formula	space group	system	theory	remark	energy of substitution [eV]
NiCo2Ir	P4/mmm	substitutional Al on the Co site, substitution level 1/16	SevenNet-0 (machine-learned potential)	-	-1.59
Mn5Si3-type Y5Si3	-	substitutional Cd on the Si site, substitution level 1/18	r2SCAN+SOC	-	1.83
orthorhombic WP2	-	substitutional Ge on the W site, substitution level 1/12	r2SCAN meta-GGA	-	3.85
PdBaN	P4_2/mmc	substitutional O on the N site, substitution level 1/8	SevenNet-l3i5 (machine-learned potential)	-	-2.64
In3AgSb2Te2	P-4m2	substitutional Hg on the In site (next to 2 Sb and 2 Te), substitution level 1/12	PET-OMat-S (machine-learned potential)	-	0.69
ordered Cs0.5Rb0.5Te0.5Se0.5	P3m1	substitutional Sb on the Te site, substitution level 1/9	DFT-LDA	doubtful: it includes the strain energy of another functional's geometry	1.48
Cs4Cu2SbBi	Amm2	substitutional Hg on the Cu site, substitution level 1/8	DFT-LDA	doubtful: it includes the strain energy of another functional's geometry	-0.22
In3Pt7	P-1	substitutional Ni on the Pt site (site 1 of 4), substitution level 1/21	optPBE-vdW	doubtful: it includes the strain energy of another functional's geometry	0.34
Ga3In3As2Sb4	P3m1	substitutional Pb on the In site (site 1 of 3), substitution level 1/9	HSE06 hybrid DFT	doubtful: it includes the strain energy of another functional's geometry	1.16
ordered In0.25Ga0.25Al0.5N	P-42c	substitutional Mg on the In site, substitution level 1/4	HSE06 hybrid DFT	-	0.47
LaSe2	C2/m	substitutional Sb on the Se site (next to 4 La and 1 Se), substitution level 1/16	rVV10	doubtful: it includes the strain energy of another functional's geometry	2.00
Ga2In2Mg	P4/mbm	substitutional Tl on the In site, substitution level 1/12	TM	doubtful: it includes the strain energy of another functional's geometry	0.21
RhMoTaTi	F-43m	substitutional Fe on the Mo site, substitution level 1/8	DFT (PBEsol)	-	0.49
ScHf5N6	C2/m	S substituting for N (site 1 of 2), 1 in 18	DFT (PBEsol)	-	2.76
alpha-Cs2CdI4	P21/m	Ca substituting for Cd, 1 in 4	r2SCAN+D3(BJ)-ATM	-	-2.67
HgCd5MgTe7	P1	substitutional As on the Te site (site 5 of 7), substitution level 1/14	MS-PBEl	doubtful: it includes the strain energy of another functional's geometry	1.55
Ga2Al2P3Sb	Pm	Te substituting for Sb, 1 in 4	WC	doubtful: it includes the strain energy of another functional's geometry	0.34
Sn2Rh3Ca	P6mm	substitutional Ta on the Ca site, substitution level 1/6	r2SCAN meta-GGA	-	2.05
ordered GaP0.25As0.75	Cm	substitutional Te on the As site (site 6 of 6), substitution level 1/12	DFT (PBEsol)	doubtful	1.00
SbS2	-	substitutional Bi on the S site (next to 1 Sb) in a sheet, substitution level 1/20	DFT-LDA	doubtful: it includes the strain energy of another functional's geometry	2.60
OsLaRb2O6	Fm-3m	substitutional Ba on the La site, substitution level 1/4	SevenNet-l3i5 (machine-learned potential)	-	3.28
CuBa2O3	Immm	substitutional Hf on the Cu site, substitution level 1/5	DFT (PBEsol)	doubtful: two programs disagree under PBEsol	-4.51
Hg6CdTe7	Cm	substitutional Se on the Te site (site 6 of 7), substitution level 1/21	HSE06 hybrid DFT	-	0.02
ordered Sn0.1Si0.9	Cm	substitutional In on the Si site (site 4 of 5), substitution level 1/45	r2SCAN meta-GGA	doubtful	0.95